Computed values

compound & symmetry & system & theory & remark & result \\
\hline
triclinic C14H14N4O4 & #2 & biaxially strained by +1.5% in the (001) plane & rVV10 & doubtful & effective mass of electrons 3.37 mₑ \\
Pb2SeTe & - & 2D sheet, with the lattice vectors of Sn2SeTe & LDA & - & effective mass of electrons 0.13 mₑ \\
orthorhombic C4H3IN2 & #62 & - & PET-MAD-S 1.6+D3(BJ) (machine-learned potential) & without LO-TO splitting & ω_max(Γ) 3172 cm⁻¹ \\
Ba2Ir3O8 & C2/m & -1.2% biaxial strain in the (001) plane & r2SCAN & - & unit-cell edge length a 11.79 angstrom; lattice parameter b 6.394 angstrom; c-axis lattice parameter 5.514 angstrom; theoretical density 8.328 g cm⁻³; average distance from each atom to its closest neighbor 2.088 angstrom; distance from iridium to the closest atom in its first coordination shell 1.990 angstrom \\